Computed values

Within r2SCAN meta-GGA, δ-gallium selenide [P6₃mc] is found to have a powder SHG coefficient of 0.81 pm/V, a maximum SHG coefficient d for parallel pump and harmonic polarizations of 0.98 pm/V and a Miller coefficient of 0.004 pm/V. Ag2 F2 Se1 Sr2 Te1 [P4mm] was studied in r2SCAN meta-GGA, where its powder SHG coefficient equals 3.11 pm/V, its maximum SHG coefficient d for parallel pump and harmonic polarizations equals 3.72 pm/V and its Miller coefficient equals 0.036 pm/V. Within r2SCAN meta-GGA, Ga1 N4 Ta1 Zn2 [Pmn2₁] is found to have a powder SHG coefficient of 8.86 pm/V, a maximum SHG coefficient d for parallel pump and harmonic polarizations of 15.1 pm/V and a Miller coefficient of 0.071 pm/V. Within r2SCAN meta-GGA, Ag4 Cd1 S7 Si2 [Cc] is found to have a powder SHG coefficient of 10.4 pm/V, a maximum SHG coefficient d for parallel pump and harmonic polarizations of 19.3 pm/V and a Miller coefficient of 0.085 pm/V. argyrodite Li₆O(PO₄)Br was studied in r2SCAN meta-GGA, where its powder SHG coefficient equals 0.12 pm/V, its maximum SHG coefficient d for parallel pump and harmonic polarizations equals 0.16 pm/V, its refractive index (RI) equals 1.653 and its Miller coefficient equals 0.022 pm/V. Within r2SCAN meta-GGA, BaCaMgP2 [Cmc21] is found to have a powder SHG coefficient of 15.4 pm/V, a maximum SHG coefficient d for parallel pump and harmonic polarizations of 34.5 pm/V and a Miller coefficient of 0.056 pm/V. ordered Ba₀.₅Sr₀.₅WO₄ [I-4m2] was studied in r2SCAN meta-GGA, where its powder SHG coefficient equals 0.07 pm/V, its maximum SHG coefficient d for parallel pump and harmonic polarizations equals 0.10 pm/V and its Miller coefficient equals 0.010 pm/V. Within r2SCAN meta-GGA, As1 O8 Sc2 V1 [I-4m2] is found to have a powder SHG coefficient of 1.07 pm/V, a maximum SHG coefficient d for parallel pump and harmonic polarizations of 1.46 pm/V and a Miller coefficient of 0.031 pm/V. SrMg2Ga2N4 [Cm] was studied in r2SCAN meta-GGA, where its powder SHG coefficient equals 6.67 pm/V, its maximum SHG coefficient d for parallel pump and harmonic polarizations equals 13.0 pm/V and its Miller coefficient equals 0.075 pm/V. Ba4BiPO [I4mm] was studied in r2SCAN meta-GGA, where its powder SHG coefficient equals 18.3 pm/V, its maximum SHG coefficient d for parallel pump and harmonic polarizations equals 38.8 pm/V and its Miller coefficient equals 0.053 pm/V. Within r2SCAN meta-GGA, F1 Nb3 O7 [Cm] is found to have a powder SHG coefficient of 6.41 pm/V, a maximum SHG coefficient d for parallel pump and harmonic polarizations of 12.5 pm/V and a Miller coefficient of 0.099 pm/V. Ba2MgBi2 [Cmc21] was studied in r2SCAN meta-GGA, where its powder SHG coefficient equals 12.5 pm/V, its maximum SHG coefficient d for parallel pump and harmonic polarizations equals 16.2 pm/V and its Miller coefficient equals 0.017 pm/V. Within r2SCAN meta-GGA, barium metasilicate [P2₁2₁2₁] is found to have a powder SHG coefficient of 0.18 pm/V, a maximum SHG coefficient d for parallel pump and harmonic polarizations of 0.24 pm/V and a Miller coefficient of 0.028 pm/V. Within r2SCAN meta-GGA, half-Heusler NbRhSn is found to have a powder SHG coefficient of 147 pm/V, a maximum SHG coefficient d for parallel pump and harmonic polarizations of 201 pm/V, a refractive index (RI) of 4.656 and a Miller coefficient of 0.017 pm/V. Within r2SCAN meta-GGA, La4 O4 S3 [Amm2] is found to have a powder SHG coefficient of 5.05 pm/V, a maximum SHG coefficient d for parallel pump and harmonic polarizations of 8.99 pm/V and a Miller coefficient of 0.061 pm/V. Within r2SCAN meta-GGA, half-Heusler ZrNiGe [F-43m] is found to have a powder SHG coefficient of 146 pm/V, a maximum SHG coefficient d for parallel pump and harmonic polarizations of 200 pm/V, a refractive index (RI) of 4.292 and a Miller coefficient of 0.028 pm/V. Ag2 Al1 As1 S4 [P1] was studied in r2SCAN meta-GGA, where its powder SHG coefficient equals 32.4 pm/V, its maximum SHG coefficient d for parallel pump and harmonic polarizations equals 62.0 pm/V and its Miller coefficient equals 0.180 pm/V. Within r2SCAN meta-GGA, Ga2 Ge1 Li2 S6 [Fdd2] is found to have a powder SHG coefficient of 6.12 pm/V, a maximum SHG coefficient d for parallel pump and harmonic polarizations of 10.4 pm/V and a Miller coefficient of 0.126 pm/V. Within r2SCAN meta-GGA, half-Heusler ThPtSn is found to have a powder SHG coefficient of 230 pm/V, a maximum SHG coefficient d for parallel pump and harmonic polarizations of 314 pm/V, a refractive index (RI) of 4.68 and a Miller coefficient of 0.025 pm/V. Cs1 O5 Se1 V1 [P2₁] was studied in r2SCAN meta-GGA, where its powder SHG coefficient equals 3.49 pm/V, its maximum SHG coefficient d for parallel pump and harmonic polarizations equals 5.85 pm/V and its Miller coefficient equals 0.369 pm/V. Within r2SCAN meta-GGA, BaSc2F8 [C2] is found to have a powder SHG coefficient of 0.41 pm/V, a maximum SHG coefficient d for parallel pump and harmonic polarizations of 0.63 pm/V and a Miller coefficient of 0.175 pm/V. B3 F3 Li2 O4 [P2₁2₁2₁] was studied in r2SCAN meta-GGA, where its powder SHG coefficient equals 0.08 pm/V, its maximum SHG coefficient d for parallel pump and harmonic polarizations equals 0.11 pm/V and its Miller coefficient equals 0.077 pm/V. Within r2SCAN meta-GGA, Bi6 O16 P2 Ti1 [C2] is found to have a powder SHG coefficient of 1.66 pm/V, a maximum SHG coefficient d for parallel pump and harmonic polarizations of 2.70 pm/V and a Miller coefficient of 0.027 pm/V. NaH₂PO₄·H₂O [Pna2₁] was studied in r2SCAN meta-GGA, where its powder SHG coefficient equals 0.19 pm/V, its maximum SHG coefficient d for parallel pump and harmonic polarizations equals 0.40 pm/V and its Miller coefficient equals 0.111 pm/V. Ag3 Cu3 P2 S8 [P1] was studied in r2SCAN meta-GGA, where its powder SHG coefficient equals 15.6 pm/V, its maximum SHG coefficient d for parallel pump and harmonic polarizations equals 25.9 pm/V and its Miller coefficient equals 0.057 pm/V. In2 Mg3 S6 [R3] was studied in r2SCAN meta-GGA, where its powder SHG coefficient equals 5.45 pm/V, its maximum SHG coefficient d for parallel pump and harmonic polarizations equals 7.83 pm/V and its Miller coefficient equals 0.127 pm/V. Within r2SCAN meta-GGA, Ga2 O4 Sn1 [Ama2] is found to have a powder SHG coefficient of 2.88 pm/V, a maximum SHG coefficient d for parallel pump and harmonic polarizations of 5.28 pm/V and a Miller coefficient of 0.115 pm/V. Experiment gives GaAs0.75P0.25 (alloy, F-43m) a refractive index of 3.52 (polycrystal, at 780 nm, 300 K, Se- or Te-doped, n~1e18 cm-3). ordered GaAs₀.₇₅P₀.₂₅ [P-43m] was studied in r2SCAN meta-GGA, where its powder SHG coefficient equals 70.5 pm/V, its maximum SHG coefficient d for parallel pump and harmonic polarizations equals 96.4 pm/V, its refractive index (RI) equals 3.305 and its Miller coefficient equals 0.072 pm/V. Within r2SCAN meta-GGA, BaAgRhF6 [P312] is found to have a powder SHG coefficient of 1.04 pm/V, a maximum SHG coefficient d for parallel pump and harmonic polarizations of 1.50 pm/V and a Miller coefficient of 0.285 pm/V. Within r2SCAN meta-GGA, O11 Sr1 Ta4 [P6₃22] is found to have a powder SHG coefficient of 0.00 pm/V and a maximum SHG coefficient d for parallel pump and harmonic polarizations of 0.00 pm/V. Sr3Ga3Ge2NbO14 [P321] was studied in r2SCAN meta-GGA, where its powder SHG coefficient equals 0.79 pm/V, its maximum SHG coefficient d for parallel pump and harmonic polarizations equals 1.14 pm/V and its Miller coefficient equals 0.054 pm/V. ordered Cd₀.₅Zn₀.₅Te [P3m1] was studied in r2SCAN meta-GGA, where its powder SHG coefficient equals 34.1 pm/V, its maximum SHG coefficient d for parallel pump and harmonic polarizations equals 78.2 pm/V and its Miller coefficient equals 0.123 pm/V.